At the BEEF-vdW level, La2Au4Ag3 (#69) (remark: doubtful: it includes the strain energy of another functional's geometry) shows a formation energy per atom of -0.49 eV/atom. At the OFR2 level, GaAlNAs (#31) (remark: doubtful: it includes the strain energy of another functional's geometry) shows a formation energy per atom of -0.62 eV/atom. According to r²SCAN+rVV10, ordered PbS0.25Se0.75 (#11) has a formation energy per atom of -0.68 eV/atom. According to MACE-MPA-0 (machine-learned potential), Fe10SnSi (C2/m) has a formation energy per atom of -0.01 eV/atom. According to SCAN+rVV10, NiAu4Cu2 (#139) (remark: doubtful: it includes the strain energy of another functional's geometry) has a formation energy per atom of -0.01 eV/atom. At the PBEsol level, Ir3Al4 (#166) shows a formation energy per atom of -0.81 eV/atom. At the r²SCAN-L level, MoNiB2 (#62) (remark: doubtful: it includes the strain energy of another functional's geometry) shows a formation energy per atom of -0.35 eV/atom. According to PBEsol, LiAg5I6 (#157) has a formation energy per atom of -0.52 eV/atom. At the HSE06 level, Zn3STe2 (#44) shows a formation energy per atom of -0.70 eV/atom. According to r²SCAN, GaAl2N3 (#9) has a formation energy per atom of -1.29 eV/atom. According to HSE06, YCuZn (P-62m) (remark: doubtful: it includes the strain energy of another functional's geometry) has a formation energy per atom of -0.34 eV/atom. According to r²SCAN, Hf3Si (#221) has a formation energy per atom of -0.28 eV/atom. At the PBEsol level, ordered Zr0.5Ti2.5O4 (#65) shows a formation energy per atom of -2.93 eV/atom. According to N12, Ni6In2N (#225) (remark: doubtful: it includes the strain energy of another functional's geometry) has a formation energy per atom of -0.18 eV/atom. At the PET-MAD-S 1.6 (machine-learned potential) level, TaWNb2Si4P4 (#107) shows a formation energy per atom of -0.59 eV/atom. According to LDA, VMoC (#156) (remark: doubtful: it includes the strain energy of another functional's geometry) has a formation energy per atom of -0.35 eV/atom.